Relaxed structures from a DFT study of these cases:
- an O vacancy with added 2 H near the interface of amorphous HfO2 on amorphous SiO2
- an O vacancy near the interface of amorphous HfO2 on amorphous SiO2

They can include metastable forms and reference structures, such as a clean host or a free molecule. Learned potentials proposed many of the starting structures, and made any amorphous part.

A periodic cell (H2Hf40O149Si35), relaxed in r2SCAN:
226
Lattice="11 0 0 0 11 0 0 0 24.3671" pbc="T T T"
O 6.999 3.677 0.067
Hf 8.031 7.344 0.124
Si 7.961 2.365 0.167
Hf 3.271 10.779 0.204
O 1.166 3.256 0.541
O 0.706 8.726 0.465
O 6.997 1.257 0.93
Hf 4.313 7.631 0.864
O 9.288 2.798 1.036
Hf 10.586 4.642 1.143
O 1.584 0.27 1.23
O 6.236 8.013 1.189
Hf 10.777 10.359 1.292
O 9.035 8.71 1.376
O 8.706 5.836 1.473
Hf 7.259 10.078 1.472
O 3.956 0.895 1.843
O 3.375 9.274 1.893
O 9.014 0.151 1.957
Hf 2.193 2.106 2.047
O 0.644 5.907 2.267
O 4.201 3.396 2.462
O 3.473 6.719 2.453
Hf 5.66 1.961 2.624
O 0.189 1.489 2.908
O 0.226 9.138 2.944
O 5.822 10.764 2.894
O 7.378 3.026 2.969
Hf 9.246 1.904 3.079
O 9.832 4.141 3.202
Hf 7.903 4.994 3.23
Hf 1.687 7.674 3.221
O 7.553 9.121 3.283
O 1.574 3.518 3.369
Hf 9.365 8.283 3.398
Hf 3.742 10.472 3.499
Hf 4.032 5.08 3.632
O 5.99 5.518 3.646
O 2.557 1.025 3.913
O 8.194 0.602 4.337
Hf 0.407 5.03 4.308
O 8.395 6.678 4.322
O 10.972 7.148 4.418
O 2.777 8.781 4.505
O 5.357 1.64 4.55
O 2.227 6.001 4.56
Hf 6.698 10.097 4.822
Hf 1.122 2.022 4.955
O 10.009 2.354 5.14
O 4.703 10.192 5.237
O 3.924 3.872 5.281
O 9.284 9.11 5.285
O 7.674 4.454 5.444
O 6.172 8.182 5.473
O 0.292 0.197 5.608
O 4.478 6.323 5.575
O 1.317 3.897 5.781
Hf 6.565 6.227 5.774
O 10.207 5.335 6.008
Hf 9.224 0.342 6.055
Hf 4.453 2.122 6.244
Hf 9.882 7.357 6.228
Hf 4.173 8.393 6.178
Hf 2.823 5.186 6.528
O 2.408 1.588 6.612
Hf 9.132 3.642 6.556
O 7.343 10.635 6.659
O 8.433 1.847 7.138
O 8.109 6.84 7.072
O 0.497 8.218 7.092
Hf 0.916 10.284 7.218
O 5.94 2.818 7.404
O 2.777 9.607 7.459
O 4.88 0.555 7.561
O 3.355 6.953 7.616
O 9.899 10.352 7.759
O 0.075 3.121 7.946
O 3.461 3.761 7.9
O 1.277 5.652 7.88
O 5.133 8.771 7.941
O 5.911 5.848 8.005
Hf 6.821 0.97 8.184
Hf 1.932 2.345 8.507
O 8.864 4.312 8.457
Hf 1.703 7.587 8.668
O 0.898 0.571 8.757
Hf 7.822 6.08 8.981
Hf 5.293 3.843 9.135
Hf 10.906 4.709 9.129
Hf 4.126 10.385 9.062
O 9.853 6.611 9.18
Hf 4.901 7.36 9.306
O 3.31 1.283 9.518
H 3.189 5.227 9.482
O 6.213 10.449 9.523
O 8.539 1.085 9.595
O 3.214 8.489 9.728
O 0.469 8.989 9.704
O 6.906 7.617 9.815
Hf 10.164 10.815 9.774
O 6.189 2.181 9.879
O 3.802 5.644 10.114
O 1.437 3.583 10.236
O 6.925 4.623 10.169
O 1.119 6.32 10.284
Hf 8.097 2.908 10.486
O 9.128 9.26 10.72
O 9.927 3.811 10.822
Hf 10.467 7.619 10.863
Hf 7.098 9.388 10.964
O 4.108 10.778 11.236
O 10.716 0.959 11.279
O 5.127 8.436 11.303
Hf 4.047 2.014 11.383
O 8.881 6.59 11.665
Hf 0.332 2.702 11.788
Hf 2.26 5.509 11.889
H 3.395 3.901 12.032
Si 4.231 9.492 12.194
O 7.242 10.919 12.166
O 7.954 2.433 12.345
O 2.206 1.749 12.396
O 0.671 7.101 12.512
O 5.453 1.83 12.758
O 7.276 8.195 12.924
O 2.808 9.088 12.864
Si 6.966 1.292 12.969
O 0.955 4.413 12.986
Si 8.381 6.981 13.132
O 3.405 6.304 13.256
O 5.21 9.768 13.489
Si 1.677 1.429 13.917
O 0.32 2.353 13.934
O 7.714 5.81 14.005
O 9.605 7.666 13.95
Si 0.166 7.207 14.068
Si 6.259 8.734 14.136
O 1.311 10.878 14.086
Si 2.079 9.471 14.271
O 7.371 1.032 14.53
O 9.528 4.036 14.478
Si 0.167 4.188 14.546
Si 4.344 6.243 14.568
O 5.487 7.403 14.586
O 4.967 4.745 14.684
O 0.339 5.837 14.847
O 0.997 8.394 14.751
O 2.778 1.884 14.976
Si 8.318 4.848 15.174
O 7.237 9.46 15.191
O 3.176 9.569 15.439
Si 7.748 10.955 15.655
O 7.145 3.908 15.787
O 0.636 3.757 16.049
Si 5.538 3.937 15.981
O 3.56 6.491 15.975
O 9.317 0.022 16.098
O 4.98 2.43 16.157
Si 3.477 1.921 16.436
O 8.856 5.782 16.387
O 6.983 0.259 17.044
O 0.479 1.278 16.978
Si 3.474 9.924 16.974
O 3.361 0.508 17.177
Si 1.001 2.81 17.285
O 4.956 4.694 17.307
O 5.004 9.601 17.285
Si 10.072 0.585 17.426
O 2.612 2.887 17.403
Si 4.293 6.173 17.394
O 5.578 7.113 17.631
Si 9.032 5.757 17.987
O 2.561 9.065 17.983
Si 6.251 10.247 18.046
O 9.234 1.734 18.223
O 10.384 6.515 18.44
O 8.929 4.253 18.528
O 7.141 8.976 18.518
O 10.289 10.422 18.535
O 3.229 6.506 18.562
O 0.331 3.245 18.698
O 7.859 6.499 18.761
Si 6.617 7.47 18.802
Si 9.766 3.011 19.072
Si 2.678 7.933 19.139
O 5.888 0.088 19.373
O 1.243 7.718 19.771
Si 10.729 7.216 19.858
Si 9.821 10.131 20.067
O 9.838 8.525 20.227
O 5.964 7.243 20.26
O 3.675 8.466 20.316
O 8.34 10.691 20.388
Si 6.902 0.39 20.591
O 7.078 1.98 20.741
O 9.545 2.824 20.67
O 10.523 6.131 21.056
O 10.825 10.888 21.106
Si 4.704 7.573 21.205
Si 8.209 2.77 21.585
O 3.886 6.262 21.682
O 7.667 4.246 21.94
O 6.198 10.834 21.929
O 0.932 1.873 22.543
O 5.33 8.399 22.467
Si 0.364 0.334 22.563
Si 10.652 6.564 22.621
O 1.022 7.497 22.576
O 5.12 4.211 22.707
O 2.52 4.122 22.757
Si 3.803 5.144 22.87
O 1.671 10.293 22.877
O 8.424 1.993 23.01
Si 6.095 9.707 23.05
Si 6.625 4.604 23.139
O 9.39 7.421 23.092
Si 1.91 2.796 23.474
O 6.769 6.133 23.547
Si 1.542 8.701 23.483
O 10.762 5.335 23.68
O 10.389 0.042 23.789
O 7.5 9.367 23.778
O 3.125 8.669 23.85
O 3.054 1.789 24.044
O 3.857 5.956 24.259
O 5.247 10.287 24.322

A periodic cell (H2Hf40O149Si35, charge +3, net moment 1 μB), relaxed in r2SCAN:
226
Lattice="11 0 0 0 11 0 0 0 24.3671" pbc="T T T"
Hf 7.975 7.37 0.041
Si 7.934 2.386 0.119
O 6.952 3.686 0.05
Hf 3.219 10.757 0.186
O 0.705 8.665 0.436
O 1.117 3.281 0.536
O 6.995 1.261 0.91
Hf 4.289 7.6 0.859
O 9.26 2.826 0.996
Hf 10.566 4.666 1.077
O 6.202 8.04 1.189
Hf 10.744 10.298 1.192
O 1.531 0.258 1.257
O 9.002 8.724 1.326
O 8.674 5.857 1.396
Hf 7.238 10.09 1.427
O 3.936 0.873 1.813
O 9.042 0.166 1.933
O 3.299 9.233 1.885
Hf 2.204 2.126 1.987
O 0.639 5.907 2.248
O 4.203 3.364 2.442
O 3.441 6.698 2.478
Hf 5.661 1.945 2.57
O 0.213 1.668 2.925
O 7.361 3.035 2.92
O 0.19 9.131 2.902
O 5.781 10.767 2.868
Hf 9.239 1.936 3.004
Hf 7.856 5.008 3.081
O 9.793 4.181 3.159
Hf 1.649 7.682 3.159
Hf 9.331 8.293 3.328
O 7.55 9.179 3.26
O 1.718 3.604 3.39
Hf 3.684 10.464 3.451
Hf 3.936 5.03 3.607
O 5.926 5.489 3.599
O 2.561 1.048 3.862
O 8.317 6.672 4.231
O 8.163 0.648 4.3
Hf 0.386 5.028 4.258
O 10.926 7.133 4.352
O 2.689 8.799 4.504
O 5.45 1.647 4.552
O 2.18 6.001 4.626
Hf 6.648 10.152 4.76
Hf 1.126 2.056 4.871
O 9.975 2.394 5.133
O 9.303 9.123 5.243
O 4.643 10.213 5.207
O 3.934 3.881 5.354
O 7.555 4.432 5.416
O 6.126 8.218 5.367
O 0.278 0.237 5.505
O 4.436 6.337 5.554
Hf 6.512 6.255 5.595
O 1.257 3.859 5.846
O 10.158 5.308 5.918
Hf 9.228 0.409 5.97
Hf 9.849 7.342 6.122
Hf 4.129 8.379 6.088
Hf 4.547 2.131 6.201
O 2.518 1.553 6.486
Hf 9.018 3.69 6.457
Hf 2.766 5.171 6.542
O 7.327 10.685 6.626
O 8.074 6.842 6.947
Hf 0.871 10.162 7.017
O 0.423 8.159 7.078
O 8.518 1.851 7.192
O 2.722 9.49 7.428
O 6.054 2.83 7.536
O 4.893 0.623 7.588
O 3.37 6.882 7.68
O 9.874 10.402 7.699
O 5.135 8.797 7.82
O 1.226 5.678 7.923
O 5.932 5.748 7.927
O 3.471 3.715 7.987
Hf 6.871 0.913 8.131
Hf 2.057 2.11 8.358
O 9.071 4.371 8.392
O 0.37 3.06 8.459
O 0.993 0.403 8.554
Hf 1.699 7.617 8.645
Hf 7.901 6.077 8.804
Hf 5.277 4.027 8.989
Hf 4.163 10.23 8.973
O 9.837 6.683 9.228
Hf 4.896 7.365 9.25
Hf 0.023 4.779 9.293
O 3.292 1.22 9.649
O 6.261 10.55 9.577
O 6.972 7.615 9.681
O 3.208 8.433 9.744
O 0.428 9.085 9.71
Hf 10.245 10.824 9.659
O 8.345 1.255 9.762
O 7.028 4.642 10.014
O 5.591 2.545 10.348
O 4.249 5.492 10.327
O 1.095 6.551 10.347
Hf 8.112 3.067 10.638
O 9.04 9.357 10.652
O 1.496 4.081 10.803
Hf 10.373 7.739 10.848
Hf 6.97 9.194 10.889
O 10.928 1.117 10.974
O 9.9 3.842 10.985
H 4.683 5.556 11.194
H 7.842 0.49 11.252
O 4.148 10.496 11.261
O 5.149 8.096 11.388
Hf 4.202 1.526 11.456
O 8.887 6.653 11.724
Hf 0.376 2.732 11.942
O 7.41 0.042 12.03
Hf 1.888 5.665 12.065
Si 4.254 9.171 12.208
O 2.493 2.094 12.398
O 7.81 2.527 12.484
O 0.503 7.125 12.643
O 7.266 8.197 12.938
O 2.87 8.677 12.874
O 5.416 1.502 13.011
Si 6.997 1.276 13.117
O 3.465 5.96 13.206
Si 8.353 6.978 13.188
O 0.883 4.458 13.367
O 5.249 9.66 13.429
O 0.393 1.892 13.759
O 2.195 10.929 13.847
Si 1.94 1.503 13.874
O 7.708 5.745 13.987
O 9.473 7.729 14.094
Si 0.051 7.466 14.203
Si 6.232 8.618 14.184
Si 2.276 9.388 14.235
O 5.449 7.264 14.514
O 7.509 0.84 14.559
Si 4.365 6.039 14.558
O 0.823 8.806 14.601
O 9.633 4.196 14.718
O 5.049 4.577 14.714
Si 0.193 4.613 14.88
O 2.809 2.207 14.999
O 0.39 6.214 15.141
Si 8.272 4.891 15.267
O 7.186 9.325 15.265
O 3.268 9.144 15.459
Si 7.8 10.784 15.74
O 7.196 3.83 15.841
O 3.566 6.307 15.945
Si 5.587 3.827 16.068
O 0.786 3.856 16.143
O 9.366 10.873 16.14
O 5.044 2.315 16.262
Si 3.496 1.89 16.436
O 8.658 5.943 16.429
O 3.24 0.363 16.815
O 0.457 1.313 16.911
Si 3.465 9.79 16.931
O 7.023 0.15 17.092
Si 1.05 2.785 17.34
Si 10.104 0.56 17.429
O 4.978 4.617 17.353
Si 4.298 6.097 17.395
O 4.976 9.583 17.364
O 2.655 2.74 17.524
O 5.585 7.051 17.599
Si 8.957 5.783 18.014
O 2.506 9.035 17.969
Si 6.245 10.187 18.116
O 9.241 1.702 18.208
O 8.978 4.226 18.37
O 10.307 6.567 18.401
O 3.222 6.485 18.531
O 10.352 10.419 18.546
O 7.101 8.899 18.596
O 0.346 3.205 18.73
Si 6.561 7.39 18.842
O 7.793 6.398 18.902
Si 9.761 3.002 19.034
Si 2.643 7.9 19.12
O 5.877 0.079 19.398
O 1.211 7.665 19.74
Si 10.684 7.224 19.831
Si 9.825 10.141 20.058
O 9.819 8.538 20.233
O 5.846 7.15 20.261
O 3.615 8.465 20.301
O 8.349 10.727 20.364
Si 6.909 0.423 20.588
O 9.509 2.89 20.631
O 7.061 2.018 20.701
O 10.467 6.121 21.01
O 10.846 10.89 21.08
Si 4.627 7.578 21.208
Si 8.18 2.816 21.548
O 3.789 6.304 21.74
O 7.629 4.282 21.932
O 6.215 10.9 21.946
O 5.303 8.442 22.419
Si 0.358 0.331 22.533
O 0.908 1.872 22.54
O 0.986 7.505 22.512
Si 10.62 6.569 22.561
O 5.07 4.22 22.68
O 2.473 4.127 22.756
Si 3.753 5.145 22.88
O 1.666 10.291 22.893
O 8.404 2.025 22.971
Si 6.051 9.744 23.02
Si 6.569 4.615 23.116
O 9.359 7.422 23.051
Si 1.537 8.669 23.443
Si 1.862 2.81 23.467
O 6.69 6.145 23.544
O 10.748 5.351 23.634
O 10.353 0.018 23.733
O 3.115 8.635 23.833
O 7.455 9.383 23.759
O 2.984 1.811 24.108
O 3.825 5.913 24.3
O 5.2 10.309 24.302

A periodic cell (H2Hf40O149Si35, charge +1, net moment 1 μB), relaxed in r2SCAN:
226
Lattice="11 0 0 0 11 0 0 0 24.3671" pbc="T T T"
O 7.039 3.687 0.097
Hf 8.038 7.367 0.137
Si 8.012 2.38 0.197
Hf 3.289 10.754 0.245
O 0.787 8.689 0.51
O 1.203 3.293 0.568
O 7.046 1.252 0.936
Hf 4.339 7.6 0.911
O 9.323 2.816 1.092
Hf 10.612 4.644 1.153
O 6.251 8.028 1.246
O 1.589 0.267 1.298
Hf 10.801 10.318 1.293
O 9.044 8.72 1.405
O 8.721 5.829 1.465
Hf 7.279 10.088 1.494
O 3.979 0.877 1.873
O 3.398 9.264 1.907
O 9.066 0.153 1.992
Hf 2.237 2.125 2.06
O 0.644 5.917 2.304
O 4.205 3.365 2.483
O 3.452 6.698 2.486
Hf 5.68 1.947 2.655
O 5.84 10.781 2.921
O 0.225 1.585 2.973
O 7.397 3.008 2.978
O 0.219 9.12 2.976
Hf 9.265 1.902 3.11
O 9.831 4.157 3.238
Hf 7.899 4.978 3.169
Hf 1.666 7.654 3.23
O 7.575 9.17 3.327
O 1.658 3.578 3.403
Hf 9.351 8.287 3.426
Hf 3.735 10.472 3.51
O 5.966 5.473 3.623
Hf 3.976 5.043 3.653
O 2.581 1.044 3.936
Hf 0.392 5.028 4.338
O 8.344 6.657 4.294
O 8.203 0.615 4.383
O 10.938 7.127 4.449
O 2.74 8.793 4.521
O 5.394 1.663 4.595
O 2.201 6.01 4.624
Hf 1.118 2.029 4.949
Hf 6.69 10.139 4.869
O 9.975 2.363 5.199
O 4.691 10.199 5.244
O 3.896 3.869 5.331
O 9.295 9.083 5.332
O 7.632 4.421 5.452
O 6.165 8.195 5.454
O 0.259 0.204 5.558
O 4.48 6.302 5.562
Hf 6.543 6.223 5.654
O 1.273 3.891 5.827
Hf 9.195 0.385 6.12
O 10.179 5.31 6.057
Hf 4.16 8.369 6.145
Hf 9.866 7.331 6.245
Hf 4.445 2.126 6.273
O 2.412 1.588 6.593
Hf 9.07 3.638 6.563
Hf 2.782 5.153 6.574
O 7.312 10.721 6.717
O 8.058 6.824 7.027
Hf 0.933 10.136 7.04
O 0.516 8.102 7.133
O 8.49 1.841 7.311
O 2.834 9.656 7.341
O 5.889 2.897 7.498
O 4.888 0.585 7.585
O 3.262 6.97 7.551
O 9.925 10.295 7.738
O 3.402 3.663 7.94
O 5.116 8.739 7.929
O 0.046 3.029 8.041
O 1.269 5.548 8.003
O 5.859 5.743 7.995
Hf 6.78 1.069 8.316
Hf 1.858 2.218 8.487
O 8.821 4.275 8.505
O 1.019 0.364 8.608
Hf 1.668 7.441 8.762
Hf 7.815 6.08 8.889
Hf 4.061 10.322 8.95
Hf 5.16 3.99 9.109
Hf 10.864 4.634 9.207
O 9.825 6.525 9.219
Hf 4.867 7.3 9.309
O 3.328 1.281 9.54
O 6.09 10.462 9.649
O 3.188 8.433 9.689
O 0.47 8.907 9.715
Hf 10.308 10.62 9.699
O 6.919 7.603 9.761
O 8.427 0.921 9.856
O 3.895 5.601 9.997
O 5.811 2.277 10.106
O 6.836 4.72 10.168
O 1.459 3.558 10.282
Hf 7.978 3.079 10.43
O 1.104 6.262 10.494
H 8.098 0.569 10.744
O 9.07 9.201 10.651
O 9.887 3.728 10.849
Hf 10.399 7.608 10.942
O 10.953 0.927 10.989
Hf 7.041 9.271 10.994
H 3.925 3.594 11.084
O 5.114 8.274 11.268
O 3.874 10.557 11.259
Hf 4.184 1.614 11.393
Hf 2.525 5.077 11.457
Hf 0.271 2.613 11.861
O 8.973 6.578 11.938
O 7.447 10.924 12.049
Si 4.185 9.263 12.183
O 2.397 1.961 12.34
O 7.858 2.447 12.307
O 0.386 7.858 12.595
O 5.462 1.521 12.86
Si 7.051 1.21 12.968
O 1.009 4.367 12.956
O 3.483 5.867 12.985
O 7.286 8.196 12.977
O 2.959 8.658 13.034
O 5.276 9.738 13.325
Si 8.408 7.037 13.36
O 0.314 1.876 13.724
Si 1.854 1.438 13.824
O 2.03 10.862 13.923
Si 6.172 8.663 14.135
O 9.639 4.181 14.241
O 7.697 5.877 14.22
Si 0.082 7.62 14.154
O 9.474 7.803 14.318
Si 0.233 4.584 14.421
Si 4.32 6.033 14.359
O 5.343 7.315 14.371
Si 2.335 9.364 14.373
O 7.481 0.896 14.495
O 5.073 4.611 14.588
O 0.451 6.156 14.686
O 2.776 2.174 14.9
O 0.991 8.688 14.945
Si 8.402 4.744 15.156
O 7.043 9.386 15.283
O 3.43 9.342 15.559
O 7.218 3.782 15.736
O 3.467 6.297 15.727
Si 7.654 10.868 15.713
O 0.697 3.868 15.786
Si 5.602 3.91 15.961
O 4.927 2.465 16.273
O 9.188 10.921 16.25
Si 3.377 2.017 16.393
O 9.15 5.401 16.424
O 0.286 1.449 16.848
O 3.074 0.53 16.915
O 6.782 0.312 16.99
Si 0.874 2.963 17.11
Si 3.36 9.961 17.056
O 5.082 4.846 17.198
Si 4.207 6.225 17.182
O 2.477 2.947 17.37
O 5.31 7.39 17.405
Si 9.99 0.67 17.456
O 4.752 9.868 17.79
Si 8.919 5.719 17.984
O 2.353 9.083 17.961
O 9.131 1.819 18.248
O 7.604 6.573 18.159
Si 6.18 10.416 18.176
O 3.106 6.497 18.336
O 0.129 3.503 18.449
O 10.18 6.558 18.515
O 7.042 9.078 18.496
Si 6.445 7.568 18.55
O 10.363 10.58 18.596
O 8.681 4.353 18.807
Si 2.592 7.885 19.04
Si 9.671 3.118 19.072
O 6.026 0.316 19.484
O 1.208 7.59 19.748
Si 10.665 7.229 19.892
O 5.908 7.175 20.032
Si 9.902 10.207 20.108
O 3.627 8.384 20.2
O 9.87 8.6 20.244
O 8.44 10.784 20.468
Si 7.035 0.535 20.703
O 9.689 2.876 20.688
O 7.215 2.122 20.838
O 10.46 6.161 21.101
Si 4.728 7.57 21.073
O 10.949 10.896 21.143
Si 8.381 2.874 21.654
O 3.969 6.276 21.686
O 7.839 4.344 22.042
O 6.325 10.979 22.034
O 5.407 8.499 22.241
Si 0.442 0.336 22.607
O 0.998 1.876 22.598
O 1.046 7.504 22.58
O 5.214 4.22 22.678
Si 10.668 6.584 22.653
O 2.607 4.118 22.777
Si 3.892 5.148 22.864
Si 6.121 9.737 23.013
O 1.745 10.289 22.951
O 8.572 2.06 23.063
Si 6.696 4.631 23.167
O 9.432 7.46 23.154
Si 1.969 2.817 23.514
Si 1.607 8.669 23.51
O 6.764 6.165 23.584
O 10.794 5.349 23.704
O 10.437 0.013 23.803
O 7.493 9.35 23.796
O 3.191 8.614 23.86
O 3.078 1.804 24.141
O 3.936 5.933 24.274
O 5.241 10.263 24.292

A periodic cell (H2Hf40O149Si35, charge +1, net moment 1 μB), relaxed in r2SCAN:
226
Lattice="11 0 0 0 11 0 0 0 24.3671" pbc="T T T"
O 7 3.649 0.093
Hf 7.978 7.359 0.076
Si 7.968 2.332 0.164
Hf 3.202 10.722 0.283
O 0.699 8.61 0.459
O 1.11 3.272 0.566
O 7.016 1.203 0.928
Hf 4.271 7.569 0.921
O 9.285 2.78 1.043
Hf 10.554 4.671 1.113
O 6.187 8.03 1.223
Hf 10.73 10.22 1.228
O 1.471 0.24 1.325
O 8.661 5.767 1.32
O 8.982 8.669 1.409
Hf 7.257 10.068 1.505
O 3.9 0.829 1.894
O 3.323 9.237 1.937
O 9.077 0.144 1.997
Hf 2.193 2.132 2.06
O 0.533 5.964 2.308
O 4.186 3.288 2.395
O 3.364 6.681 2.488
Hf 5.641 1.891 2.65
O 7.362 2.946 2.936
O 5.779 10.754 2.921
O 0.243 1.754 3.032
Hf 7.782 4.936 2.996
O 0.173 9.1 2.971
Hf 9.248 1.916 3.086
O 9.759 4.174 3.183
O 1.808 3.738 3.317
Hf 1.639 7.668 3.281
O 7.56 9.201 3.341
O 5.847 5.419 3.473
Hf 9.321 8.276 3.479
Hf 3.805 4.928 3.554
Hf 3.661 10.458 3.552
O 2.546 1.071 3.966
O 8.196 6.628 4.084
Hf 0.317 5.057 4.31
O 8.181 0.616 4.367
O 10.871 7.135 4.523
O 5.378 1.655 4.617
O 2.144 6.036 4.629
O 2.72 8.794 4.561
Hf 6.644 10.174 4.855
Hf 1.078 2.044 4.986
O 9.92 2.402 5.19
O 3.885 3.878 5.305
O 7.491 4.413 5.328
O 4.64 10.223 5.281
Hf 6.518 6.264 5.429
O 6.13 8.248 5.429
O 9.195 9.003 5.404
O 0.219 0.247 5.604
O 4.471 6.342 5.579
O 1.252 3.903 5.756
O 10.073 5.306 5.985
Hf 9.162 0.43 6.113
Hf 4.181 8.386 6.214
Hf 4.425 2.154 6.293
Hf 9.845 7.327 6.393
Hf 8.913 3.703 6.472
Hf 2.78 5.213 6.532
O 2.384 1.561 6.654
O 7.287 10.702 6.716
O 7.93 6.714 6.958
O 0.464 8.332 7.077
O 8.348 1.903 7.195
Hf 0.897 10.356 7.21
O 2.734 9.596 7.507
O 4.852 0.565 7.585
O 5.879 2.875 7.556
O 3.317 6.94 7.629
O 1.139 5.748 7.731
O 9.888 10.468 7.794
O 3.401 3.745 7.915
O 0.12 3.1 7.996
O 5.077 8.742 8.005
Hf 6.76 1.01 8.25
O 5.742 5.758 8.239
O 8.855 4.351 8.421
Hf 1.923 2.333 8.554
Hf 1.671 7.641 8.591
O 0.93 0.563 8.806
Hf 7.726 6.075 8.915
Hf 10.87 4.739 9.029
O 9.777 6.751 8.951
Hf 4.09 10.323 9.035
Hf 5.138 3.974 9.203
Hf 4.806 7.269 9.444
O 3.367 1.309 9.565
O 6.16 10.483 9.576
O 8.465 1.151 9.656
O 0.437 9.055 9.682
O 6.871 7.619 9.802
O 3.144 8.453 9.787
Hf 10.159 10.882 9.798
O 5.992 2.238 10.089
O 1.478 3.681 10.222
O 6.925 4.596 10.169
O 1.002 6.368 10.15
O 3.852 5.619 10.331
Hf 8.074 2.946 10.569
Hf 10.403 7.663 10.733
O 9.097 9.295 10.662
O 9.921 3.835 10.804
Hf 7.081 9.361 10.954
O 10.804 1.046 11.258
O 5.118 8.391 11.329
O 4.088 10.702 11.284
Hf 4.258 1.761 11.416
O 8.86 6.555 11.522
Hf 0.397 2.816 11.743
Hf 2.243 5.733 11.717
H 4.39 3.911 11.968
O 7.354 10.855 12.192
Si 4.253 9.414 12.257
O 2.425 1.936 12.385
O 7.926 2.429 12.414
O 0.731 7.178 12.386
H 4.486 3.705 12.709
O 5.511 1.585 12.926
O 1.11 4.493 12.893
O 7.275 8.128 12.878
O 2.833 9.022 12.9
Si 8.389 6.915 13.013
Si 7.074 1.189 13.052
O 3.438 6.249 13.213
O 5.261 9.7 13.518
O 9.627 7.621 13.782
Si 1.831 1.537 13.879
O 0.473 2.454 13.885
O 7.755 5.737 13.893
O 1.446 10.983 13.948
Si 0.202 7.259 13.954
Si 6.32 8.657 14.15
Si 2.078 9.531 14.253
O 9.645 4.073 14.384
Si 0.287 4.252 14.49
Si 4.351 6.196 14.541
O 7.549 0.943 14.579
O 5.529 7.333 14.6
O 4.976 4.687 14.661
O 0.436 5.906 14.746
O 0.908 8.516 14.653
O 2.891 1.935 14.993
Si 8.388 4.816 15.086
O 7.343 9.367 15.177
O 3.132 9.599 15.45
O 7.207 3.882 15.702
Si 7.905 10.837 15.682
O 3.539 6.438 15.929
O 0.729 3.838 16.007
Si 5.607 3.93 15.975
O 9.479 10.929 16.091
O 5.054 2.43 16.238
O 8.911 5.759 16.295
Si 3.534 1.943 16.486
O 0.54 1.344 16.936
Si 3.511 9.947 16.971
O 7.184 0.157 17.084
O 3.342 0.526 17.207
O 5.078 9.712 17.155
Si 1.047 2.88 17.258
O 5.062 4.758 17.271
Si 10.173 0.591 17.413
O 2.66 2.942 17.411
Si 4.237 6.158 17.374
O 5.386 7.231 17.705
Si 8.986 5.748 17.909
O 2.666 9.027 17.979
Si 6.295 10.241 18.047
O 9.298 1.733 18.18
O 10.288 6.556 18.408
O 8.917 4.248 18.468
O 3.114 6.404 18.513
O 10.403 10.452 18.543
O 7.714 6.427 18.57
O 7.071 8.939 18.616
O 0.341 3.31 18.655
Si 6.527 7.431 18.819
Si 9.78 3.031 19.031
Si 2.668 7.865 19.11
O 5.909 0.137 19.331
O 1.202 7.735 19.7
Si 10.687 7.235 19.818
Si 9.853 10.153 20.045
O 9.806 8.547 20.202
O 5.966 7.112 20.301
O 3.674 8.35 20.299
O 8.38 10.756 20.322
Si 6.924 0.412 20.56
O 9.544 2.851 20.633
O 7.079 2.002 20.746
O 10.483 6.145 21.015
O 10.864 10.863 21.108
Si 4.703 7.504 21.227
Si 8.224 2.783 21.576
O 3.875 6.22 21.755
O 6.239 10.812 21.886
O 7.676 4.25 21.97
O 5.321 8.399 22.444
O 0.999 7.5 22.513
Si 0.36 0.291 22.576
O 0.912 1.834 22.589
Si 10.63 6.564 22.581
O 5.117 4.153 22.738
O 2.515 4.071 22.794
Si 3.801 5.085 22.922
O 1.672 10.259 22.937
O 8.443 1.996 23.003
Si 6.048 9.726 23.033
O 9.364 7.415 23.076
Si 6.615 4.575 23.16
Si 1.866 2.774 23.523
Si 1.547 8.639 23.478
O 10.776 5.347 23.648
O 6.711 6.113 23.563
O 7.44 9.378 23.807
O 10.344 10.955 23.757
O 3.116 8.591 23.887
O 2.971 1.773 24.177
O 3.858 5.875 24.328
O 5.158 10.335 24.255
